- TaHf2S4Se2 (Cm): r²SCAN+D3(BJ) avg. distance from Se to its 3 NNs 2.661 Å
- Co3RuAg6Cu6 (Pm): r²SCAN net spin moment 0.4 μ_B/atom
- GaS (C2/m): r²SCAN+D3(BJ) effective mass of electrons 0.33 m_e
- Ba4SbTe2Br (I4/mmm), (100) face, t_film = 3.4 Å: DFT-LDA electron affinity (EA) 2.5 eV